DFT results

CaMg2Sb2 [P-3m1, no. 164]
functional: PET-OMat-S (machine-learned potential)
lowest Γ-point phonon frequency excluding acoustic modes (imaginary reported as negative): 73.82 cm⁻¹

HfZr2Nb2C2N3 [Imm2], +1.6% uniaxial strain along [100]
functional: MACE-MPA-0 (machine-learned potential)
energy relative to the unstrained structure: 3.171 meV/atom
tension-positive uniaxial stress: 5.324 GPa

Pb2SiSe4 [P2_1/c, no. 14], biaxial ε_∥ = -0.75%, (001) plane
functional: r2SCAN
calculated direct band gap: 1.755 eV

LiAgB2 [P-6m2, no. 187], pressurized to 6 GPa
functional: RPBE+D3
electronic DOS in a window of about ±0.2 eV centered on the Fermi energy: 0.147 states/eV per atom

Ti5NbC3N3 [P3m1, no. 156], -3% [1-100] uniaxial strain
functional: MACE-MPA-0 (machine-learned potential)
energy relative to the unstrained structure: 13.45 meV/atom
tension-positive uniaxial stress: -14.43 GPa

Mg2Cr2Ta2O9 [C2/c, no. 15]
functional: PBE+U
E_f: -2.91 eV atom⁻¹

ordered Ba0.5Sr0.5HfO3 [P4/mmm, no. 123], under biaxial strain of +1.6% in the (110) plane, other dimensions fixed
functional: PBEsol
energy relative to the unstrained structure: 7.835 meV/atom
average in-plane normal stress (+ tensile, − compressive): 6.317 GPa

NaCl-type cerium monoxide, biaxial ε_∥ = -1.5%, (111) plane
functional: PBE+SOC
remark: doubtful
electronic DOS in a window of about ±0.2 eV centered on the Fermi energy: 1.533 states/eV per atom